Calculated properties

| crystal | space group | case | theory | average DOS within approximately ±0.4 eV of the Fermi level [states/eV per atom] |
|---|---|---|---|---|
| 6R-TaS$_2$ | R3m, No. 160 | - | optB88-vdW | 0.529 |
| Zn$_3$PdSr$_4$ | Pmm2, No. 25 | neutral strontium monovacancy ($\mathrm{V_{Sr}}$) (next to 2 Pd and 4 Zn), cell size N$_{atoms}$ = 32 | hybrid DFT (HSE06) | 0.560 |